[r²SCAN] calcium copper oxide (Ca₂CuO₃) [Immm, no. 71], [001] axis strained uniaxially by +0.5%: DOS within ~0.2 eV of EF = 0.117 states/eV per atom, strain energy Es = 0.195 meV per atom, uniaxial stress (tension positive) = 1.059 GPa
[PBEsol] Ca₂P₂O₇ [C2/m, no. 12]: average electron effective mass = 0.51 m_e
[BLYP] SrAg₂Sn₃ intermetallic [P6/mmm, no. 191]: formation energy = -0.14 eV/atom
[SCAN+rVV10] BiSF [Pnma, no. 62]: formation energy = -1.33 eV/atom
[r²SCAN-L] V2CO [P4/mmm] (remark: not the ground state; doubtful): DOS within ~0.2 eV of EF = 0.729 states/eV per atom, average band velocity magnitude at EF = 2.717 10⁵ m/s, spin polarization around the Fermi energy = 29.95 %, maximum site-projected spin moment = 1.804 μ_B
[r²SCAN+rVV10] ordered ZnSe₀.₇₅Te₀.₂₅ [Pmm2, no. 25], [100], [001] shear strain component = +1.8% (remark: without LO-TO splitting): maximum zone-center phonon frequency (no LO-TO splitting) = 240 1/cm
[PBEsol] lutetium niobium oxide (LuNbO₄) [Cmc2₁, no. 36]: formation energy = -3.09 eV/atom
[PBEsol] Na₂SiSO₆ [R3, no. 146]: C33 = 157.2 GPa, C44 = 40.74 GPa, polycrystalline Poisson's ratio ν (Hill average) = 0.245, isotropic aggregate VP = 7.810 km s⁻¹, vt (polycrystal) = 4.536 km s⁻¹, ΘD (elastic) = 699.2 K